ZrMnIr2 (space group Fm-3m, cubic); DFT (r2SCAN); E(lowest non-FM order) − E(FM) 78.2 meV per magnetic atom
MnNi2 (space group Pnma, orthorhombic); DFT (r2SCAN) (remark: the magnetic order is undecided); E(lowest non-FM order) − E(FM) 0.0 meV per magnetic atom